Relaxed structures from a DFT study of Co substituting for Cu at the coincidence interface of Al-terminated θ-CuAl2(001) with Ti(0001)

They can include metastable forms and reference structures, such as a clean host or a free molecule. Learned potentials proposed many of the starting structures, and made any amorphous part.

A periodic cell (Al60CoCu29Ti60, net moment 0.5 μB), relaxed in r2SCAN with the first 33 atoms held:
150
Lattice="6.0007 6.0007 0 -12.0015 6.0007 0 -1.7239 -0.3663 21.6312" pbc="T T T"
Cu -4.832 5.656 0.276
Al -7.832 8.625 0.277
Al -4.163 10.399 0.41
Al -1.536 2.36 0.466
Ti 0.922 6.165 18.392
Ti -7.492 8.605 18.368
Ti -3.84 4.972 18.502
Ti -0.301 1.353 18.566
Ti -6.139 2.636 18.611
Ti 3.599 5.186 18.623
Ti -8.747 3.722 18.656
Ti -0.957 4.064 18.813
Ti -9.323 6.45 18.86
Ti -4.796 7.582 18.874
Ti 1.766 3.114 19.14
Ti -6.548 5.341 19.232
Ti -2.065 6.854 19.246
Ti -3.009 1.9 19.301
Ti -5.499 10.45 19.293
Cu -2.578 4.207 20.701
Cu 0.561 7.338 20.675
Cu -8.02 9.751 20.707
Al -4.906 3.702 20.839
Cu -11.01 6.674 20.825
Al 1.985 5.353 20.946
Al -6.831 7.6 20.859
Al -1.377 0.163 21.082
Al -0.518 2.738 21.098
Al -9.131 5.097 21.092
Al -7.426 2.849 21.201
Al -4.099 6.186 21.247
Cu -3.94 8.69 21.194
Al -0.828 5.589 21.53
Cu -3.815 7.796 1.309
Cu -6.889 10.846 1.294
Cu -1 4.813 1.383
Cu 2.05 7.728 1.381
Cu -10.019 7.757 1.386
Cu -6.743 4.511 1.488
Al -7.881 6.687 2.405
Al -5.957 8.682 2.41
Al 0.052 2.755 2.632
Al -3.002 3.788 2.58
Al 3.018 3.789 2.573
Al 1.079 5.713 2.645
Al -1.95 6.783 2.587
Al 4.117 6.751 2.626
Al -2.85 9.731 2.618
Al -10.834 5.67 2.661
Al -4.912 5.767 2.725
Al 0.037 8.596 2.708
Cu -6.902 10.688 3.701
Cu -3.903 1.743 3.782
Cu -0.955 4.759 3.762
Cu -9.903 7.708 3.767
Cu -3.97 7.803 3.777
Cu -6.934 4.758 3.85
Al -0.011 0.779 4.902
Al -1.869 2.716 4.94
Al 3.014 5.644 4.902
Al -3.03 5.729 4.914
Al -7.893 8.679 4.935
Al -4.867 3.802 4.982
Al 1.109 3.799 4.956
Al -8.969 5.672 4.993
Al -5.999 6.837 5.023
Al 0.025 6.82 4.968
Al -1.907 8.702 5.001
Al -4.923 9.762 4.989
Cu -0.953 4.771 6.147
Cu -6.947 10.695 6.11
Cu -3.887 1.731 6.167
Cu -6.897 4.749 6.245
Cu -9.965 7.723 6.159
Cu -3.993 7.806 6.237
Al -1.816 0.704 7.141
Al -1.915 6.871 7.127
Al -10.903 5.627 7.161
Al -5.841 2.681 7.349
Al -0.001 2.748 7.275
Al 3.069 3.689 7.342
Al -3.061 3.925 7.264
Al 1.201 5.63 7.268
Al -7.823 6.865 7.303
Al -4.981 5.875 7.435
Al -2.783 9.624 7.449
Al -5.075 8.732 8.447
Cu -1.021 5.097 8.543
Cu -3.589 1.692 8.561
Cu -10.086 7.623 8.616
Cu -6.89 10.611 8.581
Cu -6.881 4.518 8.731
Al -0.755 1.275 9.539
Al -1.425 8.036 9.559
Al 3.069 5.22 9.729
Al -3.408 5.888 9.653
Al -7.937 8.588 9.714
Al -2.265 3.442 9.824
Al 0.632 3.683 9.778
Al -10.964 5.328 9.829
Al -8.548 5.964 9.846
Al 0.708 6.443 9.802
Al -5.957 6.576 9.9
Co -3.212 9.643 9.864
Al -4.972 3.286 9.962
Ti -5.655 9.086 11.314
Ti -3.232 1.367 11.361
Ti -1.388 5.587 11.353
Ti -10.329 7.708 11.392
Ti -7.024 4.329 11.52
Ti -3.06 8.102 11.625
Ti -12.781 5.827 11.765
Ti 1.391 4.986 11.992
Ti -7.511 7.156 12.046
Ti -0.874 2.635 12.104
Ti -3.506 4.008 12.115
Ti -9.646 4.931 12.167
Ti 0.043 7.629 12.156
Ti -8.304 9.616 12.317
Ti -4.873 6.157 12.386
Ti -0.956 4.553 14.017
Ti -2.093 6.994 13.975
Ti -4.579 8.175 14.041
Ti -5.749 10.578 14.014
Ti -3.14 2.241 14.084
Ti -5.608 3.42 14.057
Ti 1.511 3.358 14.078
Ti 3.782 5.708 14.057
Ti -9.388 6.905 14.053
Ti -6.876 5.735 14.21
Ti -8.357 3.592 14.306
Ti 1.148 6.099 14.439
Ti -0.039 1.212 14.466
Ti -7.193 8.354 14.592
Ti -3.58 4.909 14.711
Ti -0.296 7.565 16.052
Ti -9.864 5.078 16.203
Ti -8.681 9.933 16.159
Ti -1.45 2.756 16.327
Ti -5.091 6.378 16.34
Ti -3.021 0.611 16.516
Ti -6.655 4.171 16.591
Ti 0.725 4.23 16.61
Ti -1.735 5.423 16.643
Ti -10.223 7.726 16.61
Ti -5.396 9.012 16.618
Ti -4.146 3.014 16.691
Ti -12.514 5.421 16.657
Ti -7.73 6.585 16.675
Ti -2.912 7.88 16.685

A periodic cell (Al60CoCu29Ti60, net moment 2.5 μB), relaxed in r2SCAN with the first 33 atoms held:
150
Lattice="6.0007 6.0007 0 -12.0015 6.0007 0 -1.7239 -0.3663 21.6312" pbc="T T T"
Cu -4.832 5.656 0.276
Al -7.832 8.625 0.277
Al -4.163 10.399 0.41
Al -1.536 2.36 0.466
Ti 0.922 6.165 18.392
Ti -7.492 8.605 18.368
Ti -3.84 4.972 18.502
Ti -0.301 1.353 18.566
Ti -6.139 2.636 18.611
Ti 3.599 5.186 18.623
Ti -8.747 3.722 18.656
Ti -0.957 4.064 18.813
Ti -9.323 6.45 18.86
Ti -4.796 7.582 18.874
Ti 1.766 3.114 19.14
Ti -6.548 5.341 19.232
Ti -2.065 6.854 19.246
Ti -3.009 1.9 19.301
Ti -5.499 10.45 19.293
Cu -2.578 4.207 20.701
Cu 0.561 7.338 20.675
Cu -8.02 9.751 20.707
Al -4.906 3.702 20.839
Cu -11.01 6.674 20.825
Al 1.985 5.353 20.946
Al -6.831 7.6 20.859
Al -1.377 0.163 21.082
Al -0.518 2.738 21.098
Al -9.131 5.097 21.092
Al -7.426 2.849 21.201
Al -4.099 6.186 21.247
Cu -3.94 8.69 21.194
Al -0.828 5.589 21.53
Cu -3.821 7.807 1.309
Cu -6.875 10.851 1.302
Cu -1 4.828 1.386
Cu -10.017 7.778 1.39
Cu 2.041 7.754 1.378
Cu -6.727 4.519 1.489
Al -7.888 6.685 2.387
Al -5.974 8.681 2.449
Al 0.043 2.767 2.642
Al -2.999 3.808 2.577
Al 3.02 3.825 2.564
Al 1.08 5.737 2.644
Al -1.951 6.798 2.589
Al 4.113 6.766 2.618
Al -2.831 9.74 2.612
Al -10.817 5.699 2.66
Al -4.896 5.787 2.726
Al 0.033 8.605 2.718
Cu -6.888 10.727 3.707
Cu -3.898 1.762 3.777
Cu -6.927 4.782 3.849
Cu -0.958 4.78 3.767
Cu -9.901 7.747 3.772
Cu -3.955 7.829 3.777
Al -1.859 2.718 4.948
Al 3.032 5.675 4.917
Al -3.027 5.765 4.941
Al -7.895 8.719 4.926
Al 0.035 0.8 4.95
Al -4.865 3.817 4.988
Al 1.115 3.823 4.966
Al -8.949 5.741 5.015
Al 0.015 6.844 4.971
Al -5.996 6.863 5.017
Al -1.901 8.746 5.04
Al -4.871 9.835 4.961
Cu -0.971 4.806 6.139
Cu -6.898 10.739 6.103
Cu -3.887 1.736 6.153
Cu -6.903 4.768 6.248
Cu -9.944 7.772 6.187
Cu -3.968 7.854 6.218
Al 1.177 5.625 7.242
Al -1.932 6.892 7.234
Al -1.844 0.67 7.261
Al -5.882 2.687 7.346
Al -0.047 2.758 7.267
Al -3.054 3.875 7.268
Al 3.173 3.753 7.357
Al -10.965 5.749 7.418
Al -4.937 5.855 7.365
Al -7.864 6.836 7.37
Al -5.981 8.819 7.471
Al -2.915 9.845 7.493
Cu -3.724 1.679 8.53
Cu -1.056 4.985 8.531
Cu -9.983 7.821 8.621
Co -6.924 10.79 8.615
Cu -6.8 4.659 8.71
Cu -3.902 7.865 8.731
Al -0.374 1.076 9.476
Al 3.035 5.309 9.638
Al -3.457 5.627 9.649
Al -1.456 8.208 9.556
Al -8.838 5.789 9.696
Al -4.859 10.102 9.659
Al -2.173 3.194 9.77
Al 0.65 3.659 9.756
Al 0.608 6.438 9.757
Al -5.972 6.787 9.83
Al -7.867 8.769 9.762
Al -4.972 3.264 9.96
Ti -1.4 5.496 11.329
Ti -3.274 1.286 11.444
Ti -10.32 7.684 11.396
Ti -7.038 4.312 11.507
Ti -3.237 8.147 11.509
Ti -6.746 11.531 11.542
Ti -5.929 8.859 11.828
Ti -7.792 6.965 11.902
Ti 1.278 4.975 11.957
Ti -0.83 2.502 12.056
Ti -3.448 3.937 12.088
Ti -9.793 4.885 12.147
Ti -0.025 7.64 12.11
Ti -4.84 6.122 12.344
Ti -8.479 9.596 12.387
Ti -2.093 6.987 13.891
Ti -5.603 3.42 14.035
Ti -0.982 4.516 13.998
Ti 3.795 5.721 13.992
Ti -3.145 2.242 14.12
Ti 1.452 3.313 14.117
Ti -6.846 5.768 14.15
Ti -9.423 6.859 14.066
Ti -4.508 8.124 14.141
Ti -5.744 10.566 14.073
Ti -8.338 3.623 14.183
Ti -0.067 1.185 14.45
Ti 1.169 6.071 14.39
Ti -7.187 8.354 14.514
Ti -3.579 4.904 14.694
Ti -0.29 7.556 16.019
Ti -8.675 9.931 16.106
Ti -9.842 5.037 16.205
Ti -1.449 2.75 16.339
Ti -5.101 6.349 16.361
Ti -3.025 0.598 16.504
Ti -6.678 4.162 16.567
Ti 0.73 4.231 16.621
Ti -1.738 5.424 16.631
Ti -7.731 6.596 16.64
Ti -10.228 7.712 16.617
Ti -5.41 8.995 16.642
Ti -4.154 3.011 16.691
Ti -12.507 5.417 16.666
Ti -2.911 7.892 16.672

A periodic cell (Al60CoCu29Ti60, net moment 0.6 μB), relaxed in r2SCAN with the first 33 atoms held:
150
Lattice="6.0007 6.0007 0 -12.0015 6.0007 0 -1.7239 -0.3663 21.6312" pbc="T T T"
Cu -4.832 5.656 0.276
Al -7.832 8.625 0.277
Al -4.163 10.399 0.41
Al -1.536 2.36 0.466
Ti 0.922 6.165 18.392
Ti -7.492 8.605 18.368
Ti -3.84 4.972 18.502
Ti -0.301 1.353 18.566
Ti -6.139 2.636 18.611
Ti 3.599 5.186 18.623
Ti -8.747 3.722 18.656
Ti -0.957 4.064 18.813
Ti -9.323 6.45 18.86
Ti -4.796 7.582 18.874
Ti 1.766 3.114 19.14
Ti -6.548 5.341 19.232
Ti -2.065 6.854 19.246
Ti -3.009 1.9 19.301
Ti -5.499 10.45 19.293
Cu -2.578 4.207 20.701
Cu 0.561 7.338 20.675
Cu -8.02 9.751 20.707
Al -4.906 3.702 20.839
Cu -11.01 6.674 20.825
Al 1.985 5.353 20.946
Al -6.831 7.6 20.859
Al -1.377 0.163 21.082
Al -0.518 2.738 21.098
Al -9.131 5.097 21.092
Al -7.426 2.849 21.201
Al -4.099 6.186 21.247
Cu -3.94 8.69 21.194
Al -0.828 5.589 21.53
Cu -3.82 7.797 1.296
Cu -6.879 10.853 1.308
Cu -1.014 4.824 1.383
Cu -10.021 7.765 1.392
Cu 2.037 7.758 1.375
Cu -6.737 4.512 1.481
Al -7.895 6.689 2.389
Al -5.97 8.692 2.417
Al 0.048 2.77 2.633
Al -3 3.795 2.589
Al 3.019 3.814 2.569
Al 1.079 5.729 2.637
Al -1.954 6.792 2.587
Al 4.111 6.758 2.623
Al -2.85 9.732 2.6
Al -10.827 5.68 2.673
Al -4.92 5.766 2.722
Al 0.03 8.601 2.709
Cu -3.987 7.812 3.748
Cu -6.9 10.713 3.728
Cu -3.901 1.755 3.773
Cu -6.958 4.773 3.838
Cu -0.955 4.77 3.768
Cu -9.912 7.744 3.775
Al 0.019 0.781 4.945
Al -1.861 2.717 4.947
Al -3.04 5.728 4.908
Al 3.032 5.668 4.913
Al -4.892 3.806 4.982
Al 1.12 3.837 4.956
Al -8.999 5.729 4.994
Al -6.037 6.844 4.99
Al 0.039 6.828 4.962
Al -7.897 8.724 4.957
Al -1.895 8.68 4.951
Al -4.928 9.793 4.991
Cu -0.967 4.82 6.148
Cu -3.916 1.758 6.163
Cu -6.954 4.754 6.219
Cu -9.951 7.794 6.183
Cu -4.005 7.773 6.156
Cu -6.899 10.71 6.187
Al -1.832 0.759 7.123
Al -1.947 6.92 7.144
Al -3.057 9.831 7.166
Al -0.017 2.826 7.277
Al -3.04 3.894 7.272
Al 1.241 5.634 7.252
Al -7.844 6.906 7.323
Al -5.886 2.723 7.36
Al 3.184 3.715 7.403
Al -4.977 5.761 7.363
Al -11.08 5.9 7.403
Al -5.921 9.568 8.347
Cu -1.003 5.123 8.542
Cu -3.584 1.695 8.559
Cu -4.04 7.781 8.606
Cu -7.043 4.598 8.67
Cu -10.134 7.778 8.664
Al -0.621 1.266 9.514
Al -1.404 7.923 9.595
Al 3.28 5.277 9.665
Al -3.438 5.716 9.725
Al -2.198 3.388 9.807
Al 0.639 3.721 9.806
Co -11.049 5.48 9.836
Al 0.786 6.41 9.804
Al -6.04 6.727 9.775
Al -8.08 8.69 9.825
Al -3.369 9.736 9.797
Al -4.983 3.306 9.931
Al -8.711 6.129 9.878
Ti -5.656 9.164 11.262
Ti -3.154 1.338 11.361
Ti -1.298 5.52 11.355
Ti -10.338 7.746 11.427
Ti -7.068 4.353 11.475
Ti -12.564 5.806 11.705
Ti -3.065 7.92 11.692
Ti 1.46 5.004 11.988
Ti -7.488 7.211 12.045
Ti -0.869 2.679 12.124
Ti -3.489 4.004 12.086
Ti 0.037 7.656 12.136
Ti -9.714 4.898 12.185
Ti -4.967 6.122 12.33
Ti -8.268 9.67 12.374
Ti -5.625 3.417 14.046
Ti -0.946 4.555 14.042
Ti 3.812 5.756 14.024
Ti -9.377 6.894 14.045
Ti -2.077 6.979 14.02
Ti -4.596 8.138 14.037
Ti -3.157 2.259 14.083
Ti 1.528 3.357 14.088
Ti -5.756 10.559 14.061
Ti -6.896 5.719 14.197
Ti -8.377 3.564 14.284
Ti -0.012 1.209 14.437
Ti 1.17 6.101 14.426
Ti -7.199 8.335 14.621
Ti -3.597 4.916 14.687
Ti -0.28 7.554 16.055
Ti -8.667 9.955 16.143
Ti -9.85 5.073 16.199
Ti -1.439 2.751 16.311
Ti -5.094 6.368 16.346
Ti -3.014 0.617 16.515
Ti -6.662 4.157 16.58
Ti 0.732 4.232 16.614
Ti -1.741 5.416 16.639
Ti -10.21 7.729 16.608
Ti -5.392 9.01 16.626
Ti -4.141 3.018 16.686
Ti -12.501 5.428 16.669
Ti -7.726 6.574 16.687
Ti -2.911 7.877 16.688

A periodic cell (Al60CoCu29Ti60, net moment 3 μB), relaxed in r2SCAN with the first 33 atoms held:
150
Lattice="6.0007 6.0007 0 -12.0015 6.0007 0 -1.7239 -0.3663 21.6312" pbc="T T T"
Cu -4.832 5.656 0.276
Al -7.832 8.625 0.277
Al -4.163 10.399 0.41
Al -1.536 2.36 0.466
Ti 0.922 6.165 18.392
Ti -7.492 8.605 18.368
Ti -3.84 4.972 18.502
Ti -0.301 1.353 18.566
Ti -6.139 2.636 18.611
Ti 3.599 5.186 18.623
Ti -8.747 3.722 18.656
Ti -0.957 4.064 18.813
Ti -9.323 6.45 18.86
Ti -4.796 7.582 18.874
Ti 1.766 3.114 19.14
Ti -6.548 5.341 19.232
Ti -2.065 6.854 19.246
Ti -3.009 1.9 19.301
Ti -5.499 10.45 19.293
Cu -2.578 4.207 20.701
Cu 0.561 7.338 20.675
Cu -8.02 9.751 20.707
Al -4.906 3.702 20.839
Cu -11.01 6.674 20.825
Al 1.985 5.353 20.946
Al -6.831 7.6 20.859
Al -1.377 0.163 21.082
Al -0.518 2.738 21.098
Al -9.131 5.097 21.092
Al -7.426 2.849 21.201
Al -4.099 6.186 21.247
Cu -3.94 8.69 21.194
Al -0.828 5.589 21.53
Cu -3.814 7.798 1.306
Cu -6.861 10.842 1.309
Cu -0.98 4.812 1.388
Cu 2.071 7.726 1.384
Cu -10.006 7.774 1.395
Cu -6.718 4.505 1.484
Al -7.876 6.669 2.381
Al -5.969 8.672 2.453
Al 0.061 2.757 2.642
Al -2.975 3.783 2.588
Al 3.047 3.82 2.584
Al 1.103 5.724 2.643
Al 4.138 6.748 2.633
Al -1.928 6.788 2.579
Al -2.818 9.732 2.602
Al -10.806 5.688 2.674
Al -4.877 5.754 2.721
Al 0.059 8.593 2.718
Cu -6.865 10.714 3.738
Cu -3.875 1.742 3.78
Cu -6.913 4.764 3.847
Cu -0.935 4.768 3.772
Cu -9.882 7.739 3.775
Cu -3.942 7.812 3.754
Al -3.007 5.738 4.927
Al 3.075 5.66 4.944
Al 0.061 0.77 4.982
Al -1.836 2.704 4.952
Al -4.858 3.798 4.995
Al 1.14 3.826 4.96
Al -8.926 5.725 5.012
Al -5.991 6.834 4.991
Al 0.042 6.827 4.976
Al -7.864 8.721 4.956
Al -1.87 8.715 5.013
Al -4.852 9.819 4.968
Cu -0.957 4.81 6.141
Cu -3.944 7.811 6.149
Cu -3.878 1.731 6.158
Cu -9.923 7.771 6.178
Cu -6.842 10.713 6.195
Cu -6.891 4.751 6.255
Al -1.808 0.728 7.227
Al -5.888 2.652 7.348
Al -0.012 2.775 7.269
Al -3.045 3.863 7.26
Al 1.206 5.623 7.258
Al -2.004 6.86 7.294
Al 3.166 3.735 7.355
Al -10.822 5.719 7.418
Al -4.911 5.877 7.375
Al -7.846 6.837 7.36
Al -5.857 8.715 7.498
Al -2.87 9.707 7.478
Cu -3.691 1.656 8.547
Cu -1.017 4.963 8.519
Cu -10.019 7.814 8.61
Cu -6.786 4.681 8.708
Co -3.876 7.775 8.678
Cu -6.803 10.755 8.75
Al -0.414 1.192 9.491
Al -1.555 8.266 9.546
Al -4.545 9.904 9.632
Al 3.004 5.305 9.652
Al -3.453 5.668 9.653
Al -8.803 5.863 9.71
Al 0.557 6.489 9.744
Al -2.208 3.26 9.786
Al 0.663 3.689 9.776
Al -5.919 6.871 9.804
Al -7.974 8.679 9.77
Al -4.992 3.283 9.937
Ti -3.283 1.318 11.416
Ti -1.406 5.506 11.355
Ti -10.326 7.704 11.411
Ti -7.062 4.336 11.503
Ti -3.281 8.07 11.503
Ti -6.704 11.646 11.597
Ti -5.938 8.981 11.749
Ti -7.726 7.006 11.932
Ti 1.266 5.022 11.966
Ti -0.844 2.562 12.065
Ti -3.487 3.961 12.085
Ti -9.769 4.871 12.139
Ti -0.058 7.672 12.111
Ti -8.477 9.643 12.345
Ti -4.911 6.121 12.362
Ti -2.121 6.989 13.915
Ti -5.622 3.415 14.045
Ti -0.99 4.535 14.014
Ti 3.784 5.731 13.99
Ti -9.443 6.863 14.046
Ti -3.158 2.249 14.107
Ti 1.454 3.335 14.105
Ti -4.558 8.131 14.115
Ti -5.749 10.584 14.069
Ti -8.371 3.601 14.224
Ti -6.886 5.747 14.176
Ti -0.078 1.207 14.448
Ti 1.152 6.094 14.399
Ti -7.217 8.361 14.496
Ti -3.6 4.905 14.692
Ti -0.308 7.556 16.033
Ti -8.68 9.94 16.11
Ti -9.852 5.052 16.218
Ti -1.459 2.755 16.34
Ti -5.113 6.355 16.358
Ti -3.028 0.604 16.502
Ti -6.687 4.166 16.577
Ti 0.722 4.237 16.616
Ti -1.752 5.424 16.634
Ti -7.739 6.605 16.643
Ti -10.233 7.722 16.608
Ti -5.422 8.999 16.626
Ti -4.164 3.012 16.688
Ti -12.513 5.424 16.663
Ti -2.927 7.887 16.674

A periodic cell (Al60CoCu29Ti60, net moment 2.3 μB), relaxed in r2SCAN with the first 33 atoms held:
150
Lattice="6.0007 6.0007 0 -12.0015 6.0007 0 -1.7239 -0.3663 21.6312" pbc="T T T"
Cu -4.832 5.656 0.276
Al -7.832 8.625 0.277
Al -4.163 10.399 0.41
Al -1.536 2.36 0.466
Ti 0.922 6.165 18.392
Ti -7.492 8.605 18.368
Ti -3.84 4.972 18.502
Ti -0.301 1.353 18.566
Ti -6.139 2.636 18.611
Ti 3.599 5.186 18.623
Ti -8.747 3.722 18.656
Ti -0.957 4.064 18.813
Ti -9.323 6.45 18.86
Ti -4.796 7.582 18.874
Ti 1.766 3.114 19.14
Ti -6.548 5.341 19.232
Ti -2.065 6.854 19.246
Ti -3.009 1.9 19.301
Ti -5.499 10.45 19.293
Cu -2.578 4.207 20.701
Cu 0.561 7.338 20.675
Cu -8.02 9.751 20.707
Al -4.906 3.702 20.839
Cu -11.01 6.674 20.825
Al 1.985 5.353 20.946
Al -6.831 7.6 20.859
Al -1.377 0.163 21.082
Al -0.518 2.738 21.098
Al -9.131 5.097 21.092
Al -7.426 2.849 21.201
Al -4.099 6.186 21.247
Cu -3.94 8.69 21.194
Al -0.828 5.589 21.53
Cu -3.826 7.813 1.309
Cu -6.873 10.86 1.305
Cu -1.005 4.835 1.38
Cu -10.012 7.784 1.391
Cu 2.048 7.753 1.38
Cu -6.724 4.521 1.49
Al -7.891 6.685 2.375
Al -5.978 8.692 2.456
Al 0.054 2.778 2.625
Al -3.003 3.81 2.569
Al 3.03 3.837 2.572
Al 1.088 5.744 2.637
Al -1.947 6.811 2.577
Al 4.124 6.78 2.635
Al -2.828 9.746 2.609
Al -10.818 5.709 2.664
Al -4.893 5.791 2.728
Al 0.039 8.615 2.725
Cu -6.883 10.739 3.719
Cu -3.894 1.771 3.782
Cu -6.928 4.793 3.848
Cu -0.955 4.788 3.75
Cu -9.896 7.761 3.775
Cu -3.955 7.842 3.773
Al -1.862 2.73 4.934
Al 1.113 3.843 4.949
Al 3.033 5.692 4.94
Al -3.023 5.776 4.927
Al -7.887 8.744 4.947
Al 0.036 0.818 4.959
Al -4.856 3.829 4.998
Al -8.947 5.759 5.011
Al -5.999 6.87 5.014
Al 0.03 6.857 4.958
Al -1.888 8.737 5.04
Al -4.868 9.843 4.98
Cu -0.97 4.826 6.096
Cu -6.895 10.768 6.144
Cu -3.899 1.76 6.171
Cu -6.912 4.782 6.241
Cu -9.963 7.81 6.182
Cu -3.938 7.828 6.204
Al -1.819 0.795 7.21
Al -5.88 2.715 7.346
Al -0.074 2.874 7.322
Al 3.111 3.773 7.329
Al -2.982 3.91 7.296
Al 1.096 5.634 7.287
Al -1.899 6.836 7.272
Al -10.874 5.766 7.385
Al -4.941 5.833 7.362
Al -7.88 6.854 7.373
Al -5.956 8.764 7.415
Al -2.899 9.813 7.473
Co -1.05 4.968 8.528
Cu -3.715 1.664 8.552
Cu -10.012 7.841 8.62
Cu -6.881 10.805 8.639
Cu -6.825 4.688 8.706
Cu -3.913 7.86 8.703
Al -0.388 1.15 9.499
Al -1.475 8.241 9.549
Al 2.964 5.258 9.642
Al -3.32 5.663 9.58
Al -8.872 5.811 9.69
Al 0.535 6.446 9.729
Al -4.779 10.009 9.679
Al -2.146 3.244 9.751
Al 0.586 3.713 9.772
Al -5.931 6.774 9.838
Al -7.895 8.708 9.769
Al -4.965 3.32 9.929
Ti -1.378 5.482 11.345
Ti -3.267 1.296 11.366
Ti -10.326 7.735 11.394
Ti -7.056 4.309 11.506
Ti -3.22 8.127 11.531
Ti -6.751 11.541 11.551
Ti -7.801 6.951 11.898
Ti -5.924 8.833 11.854
Ti 1.303 4.993 11.972
Ti -0.853 2.478 12.083
Ti -3.452 3.919 12.09
Ti -9.805 4.881 12.144
Ti -0.014 7.681 12.106
Ti -4.819 6.103 12.337
Ti -8.458 9.587 12.374
Ti -2.082 6.982 13.901
Ti -0.988 4.5 14.013
Ti 3.784 5.714 13.984
Ti -3.162 2.222 14.086
Ti 1.457 3.318 14.106
Ti -5.612 3.421 14.053
Ti -6.845 5.771 14.144
Ti -9.427 6.859 14.061
Ti -4.506 8.11 14.146
Ti -5.748 10.56 14.072
Ti -8.346 3.625 14.184
Ti 1.147 6.074 14.403
Ti -0.067 1.18 14.462
Ti -7.189 8.352 14.524
Ti -3.581 4.897 14.694
Ti -0.296 7.553 16.033
Ti -8.68 9.93 16.111
Ti -9.848 5.04 16.207
Ti -1.459 2.745 16.334
Ti -5.104 6.345 16.365
Ti -3.027 0.594 16.497
Ti -6.683 4.163 16.57
Ti 0.722 4.225 16.619
Ti -1.743 5.42 16.632
Ti -7.733 6.595 16.638
Ti -10.228 7.712 16.615
Ti -5.41 8.993 16.644
Ti -4.158 3.007 16.687
Ti -12.511 5.412 16.666
Ti -2.914 7.891 16.673

A periodic cell (Al60CoCu29Ti60, net moment 2.7 μB), relaxed in r2SCAN with the first 33 atoms held:
150
Lattice="6.0007 6.0007 0 -12.0015 6.0007 0 -1.7239 -0.3663 21.6312" pbc="T T T"
Cu -4.832 5.656 0.276
Al -7.832 8.625 0.277
Al -4.163 10.399 0.41
Al -1.536 2.36 0.466
Ti 0.922 6.165 18.392
Ti -7.492 8.605 18.368
Ti -3.84 4.972 18.502
Ti -0.301 1.353 18.566
Ti -6.139 2.636 18.611
Ti 3.599 5.186 18.623
Ti -8.747 3.722 18.656
Ti -0.957 4.064 18.813
Ti -9.323 6.45 18.86
Ti -4.796 7.582 18.874
Ti 1.766 3.114 19.14
Ti -6.548 5.341 19.232
Ti -2.065 6.854 19.246
Ti -3.009 1.9 19.301
Ti -5.499 10.45 19.293
Cu -2.578 4.207 20.701
Cu 0.561 7.338 20.675
Cu -8.02 9.751 20.707
Al -4.906 3.702 20.839
Cu -11.01 6.674 20.825
Al 1.985 5.353 20.946
Al -6.831 7.6 20.859
Al -1.377 0.163 21.082
Al -0.518 2.738 21.098
Al -9.131 5.097 21.092
Al -7.426 2.849 21.201
Al -4.099 6.186 21.247
Cu -3.94 8.69 21.194
Al -0.828 5.589 21.53
Cu -3.813 7.802 1.31
Cu -6.859 10.842 1.31
Cu -0.977 4.817 1.388
Cu 2.073 7.725 1.385
Cu -10.003 7.778 1.387
Cu -6.716 4.512 1.486
Al -7.871 6.667 2.363
Al -5.969 8.668 2.469
Al 0.063 2.761 2.632
Al -2.97 3.787 2.586
Al 3.059 3.829 2.576
Al 1.108 5.725 2.647
Al -1.925 6.791 2.583
Al 4.143 6.756 2.639
Al -2.814 9.737 2.607
Al -10.805 5.691 2.663
Al -4.87 5.768 2.724
Al 0.064 8.603 2.715
Cu -6.856 10.72 3.737
Cu -3.872 1.75 3.782
Cu -0.93 4.772 3.775
Cu -9.868 7.743 3.751
Cu -3.932 7.819 3.764
Cu -6.899 4.771 3.852
Al 1.154 3.838 4.939
Al -2.99 5.742 4.936
Al -7.854 8.736 4.945
Al 0.065 0.773 4.963
Al -1.819 2.706 4.955
Al -4.843 3.811 4.996
Al -8.918 5.731 4.989
Al 3.087 5.673 4.961
Al -5.977 6.847 5.011
Al 0.049 6.837 4.976
Al -1.868 8.733 5.025
Al -4.845 9.824 4.986
Cu -9.908 7.774 6.117
Cu -3.863 1.75 6.156
Cu -0.914 4.779 6.155
Cu -3.919 7.808 6.188
Cu -6.857 10.736 6.188
Cu -6.898 4.776 6.26
Al -1.868 6.868 7.217
Al -1.796 0.755 7.262
Al 0.087 2.742 7.28
Al -2.994 3.857 7.278
Al 1.219 5.653 7.252
Al -5.853 2.703 7.367
Al 3.113 3.704 7.388
Al -10.813 5.793 7.432
Al -4.913 5.808 7.35
Al -7.914 6.864 7.392
Al -5.926 8.725 7.423
Al -2.874 9.793 7.47
Cu -3.698 1.677 8.544
Cu -1.002 4.963 8.553
Co -9.969 7.809 8.564
Cu -6.805 4.671 8.733
Cu -3.854 7.787 8.668
Cu -6.824 10.741 8.697
Al -0.174 1.121 9.464
Al -3.451 5.586 9.646
Al -1.467 8.179 9.562
Al 0.84 3.655 9.706
Al 3.076 5.37 9.668
Al -8.919 5.871 9.664
Al -4.67 9.927 9.664
Al -2.119 3.161 9.774
Al 0.626 6.45 9.762
Al -5.949 6.834 9.809
Al -8.024 8.665 9.754
Al -4.969 3.261 9.977
Ti -1.385 5.495 11.32
Ti -10.279 7.691 11.384
Ti -3.262 1.3 11.487
Ti -7.103 4.283 11.477
Ti -3.276 8.061 11.505
Ti -6.692 11.636 11.6
Ti -5.981 8.914 11.809
Ti -7.764 6.934 11.908
Ti 1.266 4.987 11.967
Ti -0.785 2.545 12.073
Ti -3.419 3.944 12.087
Ti -9.81 4.846 12.143
Ti -0.039 7.644 12.112
Ti -4.91 6.083 12.336
Ti -8.484 9.637 12.357
Ti -2.112 6.98 13.896
Ti -5.612 3.413 14.03
Ti -0.988 4.527 14.005
Ti 3.786 5.722 13.997
Ti -9.459 6.852 14.043
Ti -3.141 2.258 14.135
Ti 1.451 3.33 14.122
Ti -4.551 8.104 14.119
Ti -5.758 10.563 14.086
Ti -8.369 3.599 14.184
Ti -6.883 5.745 14.163
Ti 1.164 6.092 14.392
Ti -0.089 1.198 14.465
Ti -7.225 8.347 14.496
Ti -3.601 4.91 14.694
Ti -0.306 7.555 16.023
Ti -8.678 9.934 16.114
Ti -9.847 5.037 16.207
Ti -1.457 2.756 16.355
Ti -5.118 6.344 16.365
Ti -3.028 0.602 16.508
Ti -6.694 4.16 16.566
Ti 0.725 4.238 16.62
Ti -1.75 5.425 16.633
Ti -7.741 6.6 16.639
Ti -10.235 7.714 16.61
Ti -5.424 8.991 16.629
Ti -4.167 3.015 16.688
Ti -12.508 5.416 16.672
Ti -2.928 7.888 16.667
